Calculated properties

| formula | symmetry | functional | remark | hole mass (harmonic mean over directions) [m_e] |
|---|---|---|---|---|
| PbCs2I4 | C2/m, monoclinic | r2SCAN+SOC | - | 1.536 |
| SrSnBr6 | Fm-3m | GLLB-SC | doubtful | 1.969 |